Computed values

- clean Co(0001) surface, C atom (in C2H5Zn; bonded to 2 H, C and Zn) of the adsorbed product of the step ZnEt2 → ZnEt* + Et*, surface coverage 1.19 nm⁻²: r²SCAN ΔSCF on r²SCAN+rVV10 geometries (remark: not checked against measurements; the product may have lower forms) initial-state part of the C 1s shift (relative to C bonded to 2 H, C and Zn in gaseous ZnEt2, after adding the adsorbate-free surface's work function) 0.92 eV
- amorphous Ga-Zn oxide (Ga:Zn = 5:1), Ga atom (bonded to 4 O; 2.73 Å from the defect) at interstitial H (charge +1; as a hydroxyl; nearest metals Ga at 2.3 Å, Zn at 2.3 Å, Ga at 2.6 Å, Ga at 2.7 Å and Ga at 2.8 Å): r2SCAN meta-GGA (remark: not checked against measurements; a learned potential made the glass; includes a lasting rearrangement of the glass; without the cell's charged background, about 0.2 eV higher per unit of positive charge; with the core hole its sign may differ) ΔE_B(Ga 1s, initial state) with respect to the pristine-film Ga average -0.28 eV, Ga 1s BE shift (initial state only, same atom, defective minus pristine) 0.12 eV
- cuprite (cuprous oxide), substitutional niobium on the copper site (Nb_Cu): DD-RSH-CAM (remark: this charge state isn't settled) d_NN(Nb–O) at q = 0 1.74 Å, Δr(Nb) from the lattice site, q = 0 0.17 Å
- H/Si(111) (1 ML, one H on each top Si), S atom (in ClOS; bonded to O and Cl) of reacted SOCl2 (split into ClOS (on Si) and Cl (on Si)), surface coverage 0.87 nm⁻²: PBEsol ΔSCF on r²SCAN+rVV10 geometries (remark: its lab check passed, but had no case like this; other products may be lower; less sure, as electrons probably drifted into a level that the hole pulls down) S 2p3/2 core-level binding energy (CLBE, from the surface's pre-adsorption vacuum level, aligned to one measured peak) 169.30 eV
- interstitial fluorine (F) at the coincident interface between bilayer graphene and NiAl(110), solute density one per 1.04 nm², 9:20 coincidence cell, 30° rotation, graphene strained by 0.8% and -1.2%: r²SCAN+rVV10 (remark: the same calculation in r2SCAN missed its lab check; an idealized interface, with no sites tried inside the graphene) Rice-Wang strengthening energy per solute atom (negative if embrittling) with the solute on the graphene fracture surface 2.84 eV, ΔW_sep/A with the solute on the graphene cleavage surface 0.44 J/m²
- (010) surface of fluorinated β-Ga2O3, 11.6 F atoms/nm², reaction Ga(NH2)2* + F* + NH3(g) → Ga(NH2)3* + HF(g) at a top Ga atom (originally bonded to 3 F and 2 O), 1.37 nm² slab cell: r²SCAN+rVV10 (remark: not checked against measurements; a state may be metastable; the surface is metastable, as it has a lower form) reaction energy of the ligand's uptake 0.56 eV
- bare W(100), one impact of a neutral 25 eV He atom, incident along the normal, on a line that passes 1.86 Å from W at the top and 1.99 Å from W at the top, slab at 0 K, depths below the host's highest atom, negative above it: r²SCAN molecular dynamics (remark: one trajectory, not a mean) distance from the impinging particle to its closest neighbor after 0.4 fs of simulation time 3.50 Å, distance from the impinging particle to its closest neighbor after 2.3 fs of simulation time 2.97 Å, distance from the impinging particle to its closest neighbor after 4.1 fs of simulation time 2.50 Å, distance from the impinging particle to its closest neighbor after 6 fs of simulation time 2.12 Å, distance from the impinging particle to its closest neighbor after 8 fs of simulation time 1.89 Å, distance from the impinging particle to its closest neighbor after 10 fs of simulation time 1.52 Å
- SiHI2 adsorbed on Si-terminated tetragonal MoSi2(112) precovered with 2.4 (CH3)3CN per nm², 1.65 nm² cell: rev-vdW-DF2 (remark: this method missed its lab check on clean surfaces) ΔE_f (vs. HI(g), SiH4(g), H2(g)) -2.16 eV
- wurtzite aluminum nitride (P6_3mc), substitutional carbon on the nitrogen site next to substitutional hafnium on the aluminum site (C_N–Hf_Al), charge +1, spin 1/2, about C3v symmetry, nucleus: N with 4 Al at 1.90 to 1.95 Å, 5.09 Å from the atom with the most spin: r²SCAN on HSE06 geometries e²Qq/h (¹⁴N) 0.50 MHz, spin-up minus spin-down electron count in the atom's Voronoi cell 0.009 electrons
- CaF2 (Fm-3m), Na on Ca's site next to Y on Ca's site, charge 0, atom: F with 1 Y at 2.23 Å, 2 Ca at 2.36 to 2.37 Å and 1 Na at 2.52 Å, 2.2 Å from the defect: r2SCAN meta-GGA F Bader charge q (ground state) -0.83 e, change in F Bader charge relative to the perfect crystal 0.02 e
- monoclinic hafnium oxide (P2_1/c), substitutional lutetium on the hafnium site next to a copper interstitial (Lu_Hf–Cu_i), charge-state-specific ground-state geometry: DD-r²SCAN (remark: not checked against measurements) transition level ε(1+/0) measured from the VBM 3.32 eV, pressure dependence of the (+1/0) level above E_V, d(E_T − E_V)/dP -2 meV/GPa, d[E_C − ε(+1/0)]/dP 10 meV/GPa
- α-cristobalite SiO2(101) surface with 4.9 single silanol groups per nm², band of the O-C stretch of CH2 bonded to C and O (mixed with the bend of OH bonded to Si; the higher in wavenumber of 2 such; one mode per cell) at the reacting site after the step O-HfCl3* + glycol → O-HfCl2(OCH2CH2OH)* + HCl (earlier: HfCl4 binds at O-H and loses Cl as HCl), 1.6 nm² per periodic cell: r²SCAN+rVV10 (remark: the product may have lower forms) average length of the bonds undergoing the stretching vibration 1.415 Å, Cartesian interatomic force constant along the bond 19.8 eV/Å², contrib. of named motion to band 28 %
- CH3CH(CH3)NH2* on Al-terminated NiAl(100): detailed balance with unit sticking on optB88-vdW//rev-vdW-DF2 (remark: the same calculation in rev-vdW-DF2 missed its lab check on binding energies) base-10 logarithm of the desorption rate constant in s⁻¹ at 200 °C 1.2, base-10 logarithm of the desorption rate constant in s⁻¹ at 300 °C 3.9, base-10 logarithm of the desorption rate constant in s⁻¹ at 400 °C 5.8
- alpha-Al2O3 (R-3c), Li on Al's site, charge -2: HSE06 (partly with r²SCAN force constants) + T-matrix (remark: not checked against measurements; the defect's scattering is probably a little low; a charged defect's resonance can depend on the cell's size) frequency of the lowest phonon-scattering resonance, sharp or broad, determined from scattering phase shifts 8.8 THz
- interstitial Cr solute atom in hydrogenated amorphous silicon carbonitride SiCN:H (39% H), charge: 0, configurational average over supercells: r2SCAN meta-GGA (remark: not checked against measurements; the glass is a bond-switching model; a lower path may be missing; a saddle is unconfirmed) overall barrier to travel 10 Å from the most stable position 2.57 eV
- boron in place of an zirconium atom in amorphous Cu50Zr50, site average: RPBE on r²SCAN geometries (remark: not checked against measurements; a learned potential made the glass; only 1 site gave a value) substitutional defect formation energy (bulk B and bulk Zr reservoirs) 0.99 eV
- a regular O atom (as a self-trapping site) near the interface of amorphous HfO2 on amorphous SiO2, 1.1 Å into the amorphous HfO2 from interface 1, at a site bonded to 2 Hf, Fermi level at the VBM of amorphous HfO2: r2SCAN meta-GGA (remark: one site in one model; not checked against measurements) E_form in charge state q = 0, referenced to the as-built neutral configuration 0.00 eV
- Rh_2 on Ge(100)-(2×1) fully terminated by H at one H per dimer atom, lowest-energy configuration found, surface reaction allowed: r²SCAN+rVV10 (remark: an atom lies within the surface; the lowest form lies wholly beneath the top layer; it reacts with the surface, and a lower structure may well be missing) shortest distance to a surface Ge atom 2.40 Å, Bader charge transfer from the cluster to the support (positive when the cluster loses electrons) -0.90 e, cluster/support interaction energy with the isolated cluster kept at its adsorbed geometry (positive for attraction) 8.30 eV
- β-Si3N4(0001) (NH2: 6.0 nm⁻², NH: 6.0 nm⁻²), band of the antisymmetric N-H stretch of NH2 bonded to Si (one mode per cell) at the reacting site before the step N-H* + N-HfCl3* → (N)2HfCl2* + HCl (earlier: HfCl4 binds at N-H and loses Cl as HCl), 1.5 nm² per periodic cell: DFT (PBEsol) (remark: not checked against measurements) infrared intensity I_⊥ (per cell, field perpendicular to the surface plane) 2.5 km/mol
- tellurantimony (antimony telluride), chromium interstitial (Cr_i): HSE06 hybrid DFT (remark: an unsure finite-size correction; a lower state may be missing; a charge may not be stable; this method missed its lab check on levels) ZPL (e⁻ capture at q = +2) 0.31 eV, reorganisation energy λ for electron capture by a centre of charge +2 0.09 eV, peak emission energy E_em for electron capture at charge +2 (if radiative) 0.22 eV, photoluminescence linewidth at 300 K for recombination of a conduction-band electron with the defect in charge state +2 0.16 eV
- Al/Ru-terminated RuAl(110) with one Al atom 4.2 Å below the surface replaced by In: BEEF-vdW on rescaled rev-vdW-DF2 geometries (remark: the same calculation in rev-vdW-DF2 missed its lab check on pure metals) substitutional impurity formation energy (μ_In set by gaseous InH3 minus 3/2 H2, μ_Al by bulk solid Al) 0.13 eV
- amorphous InGaZnO_x (In/Ga/Zn molar ratio 1/1/4), O atom (neighbours Ga at 1.92 Å (which has 4 O), Zn at 1.96 Å (4 O), Zn at 2.03 Å (3 O), Zn at 2.15 Å (5 O); 2.89 Å from the defect) at an O vacancy (charge 0; the missing O was bonded to 1 Ga and 2 Zn; nearest metals Ga at 1.5 Å, Zn at 1.7 Å, Zn at 2.2 Å, Zn at 3.1 Å and Zn at 3.2 Å), spectrum broadened by 1 eV, photon energies calibrated using the experimental ZnO peak: r²SCAN with a full core hole (remark: not checked against measurements; a learned potential made the glass) X-ray absorption cross-section σ at O K-edge peak 1 of 3 1.04 Mb, O K-edge XANES peak height (absolute cross section, 2nd of 3 peaks) 1.03 Mb, peak absorption cross section σ_peak at the oxygen K edge (3rd peak out of 3) 0.53 Mb
- orthorhombic-phase (100) Hf0.5Zr0.5O2 on top of a-SiO2, O atom (bonded to 2 Si at 1.69 to 1.73 Å, 1 Zr at 2.47 Å and 1 Hf at 2.82 Å; 2.5 Å from the defect's centre; 0.3 Å into the amorphous SiO2 from the interface) at an O vacancy (charge +2; 0.4 Å into the orthorhombic Hf0.5Zr0.5O2 from the interface) in a stack: HSE06 ΔSCF (remark: atoms' shifts narrowly missed their lab check; one small model of the interface; the alloy is an ordered stand-in) ΔE_B(O 1s) relative to the same atom in the defect-free system 0.37 eV
- a shorted capacitor of polar (Pca21) Hf0.5Zr0.5O2 (001) between W(110) electrodes, 8 cation planes thick, ordered alloy, bcc W strained to fit the film, single domain, polarization counted from cubic fluorite, with Ga in place of all the outermost cations and 1/2 O removed for each outermost cation at its top interface, polarized toward the top interface, planes counted from the interface that the polarization points away from: r²SCAN+rVV10 (remark: not checked against measurements; an interface reacted) average atoms-in-molecules (AIM) charge per cation in cation layer 1 2.45 e, average atoms-in-molecules (AIM) charge per cation in cation layer 2 2.67 e, average atoms-in-molecules (AIM) charge per cation in cation layer 3 2.67 e, average atoms-in-molecules (AIM) charge per cation in cation layer 4 2.68 e, average atoms-in-molecules (AIM) charge per cation in cation layer 5 2.67 e, average atoms-in-molecules (AIM) charge per cation in cation layer 6 2.67 e
- gas-phase P(CF3)2 fragmentation yielding P(CF3) and CF3: CCSD(T)//ωB97X-D3(BJ) (remark: not checked against measurements) BDE(0 K) 2.74 eV
- hexagonal lanthanum oxide (P-3m1), substitutional nickel on the lanthanum site (Ni_La), charge -2, spin 1/2, about C1 symmetry, nucleus: O with 1 Ni at 2.10 Å and 5 La at 2.58 to 2.84 Å, 2.1 Å from the atom with the most spin: PBEsol on HSE06 geometries ¹⁷O isotropic hyperfine coupling constant -29.7 MHz, ¹⁷O anisotropic HFCC A_aniso (A∥ = A_iso + 2A_aniso) -13.8 MHz, oxygen-17 quadrupole coupling constant (QCC) -2.56 MHz, spin-up minus spin-down electron count in the atom's Voronoi cell 0.083 electrons
- Co(CO)3(NO)* → Co(CO)2(NO)* + CO* on the (100) face of CoSi, Co/Si-terminated, with 6.8 Cl nm⁻² preadsorbed, slab cell with a surface area of 1.17 nm²: rev-vdW-DF2 (remark: the surface itself rearranges; the layer rearranges into a higher form than its reference, and a lower one may exist) breaking Co-C bond distance at the TS 2.66 Å, modulus of the imaginary harmonic frequency of the transition structure on a rigid slab 204 1/cm, Bader charge on the adsorbate in the transition state (net) -1.96 e, E_ZPE(TS) − E_ZPE(IS) -0.09 eV
- the reaction SiH3OC(CH3)(CHC(CH3)(O))* → SiH2OC(CH3)(CHC(CH3)(O))* + H* on Ir(100): optB88-vdW//rev-vdW-DF2 (remark: the same calculation in rev-vdW-DF2 missed its lab check; a lower, chelated state may have been missed; it probably has a faster way to split; the saddle is mainly another motion than the bond's breaking) energy barrier for the surface reaction from the adsorbed initial state 0.15 eV
- gaseous ZrCl3(O2CH), name: trichloro(formato)zirconium: G0W0@ωB97X-D3(BJ)//ωB97X-D3(BJ) (remark: not checked against measurements) vertical ionization energy from occupied level 13 (counted from the HOMO, degenerate levels as one) 18.4 eV, vertical ionization energy from occupied level 14 (counted from the HOMO, degenerate levels as one) 21.6 eV, vertical ionization energy from occupied level 15 (counted from the HOMO, degenerate levels as one) 24.6 eV, vertical ionization energy from occupied level 16 (counted from the HOMO, degenerate levels as one) 31.9 eV, vertical ionization energy from occupied level 17 (counted from the HOMO, degenerate levels as one) 34.8 eV, vertical ionization energy from occupied level 18 (counted from the HOMO, degenerate levels as one) 39.2 eV
- anatase-phase TiO2/SiO2 superlattice with (100) interfaces, 3 and 1 cation planes in turn, stress-free, space group Pmma, the ideal anatase cell's axes: DFT (PBEsol) (remark: the same calculation in r2SCAN+rVV10 missed its lab check) soft-mode frequency ω_s in the a direction 239 1/cm, soft phonon frequency for polarization along b 253 1/cm, soft phonon frequency for polarization along c 189 1/cm, soft-mode share of the a-axis lattice permittivity 0.28, fraction of the b-axis ionic permittivity due to the soft mode 0.58, relative weight of the soft mode in the phonon part of the permittivity (E ∥ c) 0.11
- Si dangling bond back-bonded to three Si atoms near the HfO2/Si(001) interface, 0.7 Å into the Si from interface 2, the lower (001) face of Si against HfO2, total charge 0, reaction: Si-Cl + H2O → Si-OH + HCl: HSE06 hybrid DFT (remark: one path at one site in one model; an end point may not be fully relaxed; the path dips below its end; not checked against measurements) final-state energy relative to the isolated neutral passivated site and gas-phase H2O 0.32 eV
- a-SiOₓ (x = 1.75, Si40O70 model), one He atom: transition-state theory on r²SCAN+rVV10 (remark: not checked against measurements; the glass is a bond-switching model; uncertain by an order of magnitude or more; a real film may be far more permeable) common logarithm of the infinite-dilution permeability in mol m⁻¹ s⁻¹ Pa⁻¹ at T = 25 °C (median of 5 supercells) -17.4, common logarithm of the infinite-dilution permeability in mol m⁻¹ s⁻¹ Pa⁻¹ at T = 200 °C (median of 5 supercells) -15.9, common logarithm of the infinite-dilution permeability in mol m⁻¹ s⁻¹ Pa⁻¹ at T = 400 °C (median of 5 supercells) -15.1, common logarithm of the infinite-dilution permeability in mol m⁻¹ s⁻¹ Pa⁻¹ at T = 900 °C (median of 5 supercells) -14.2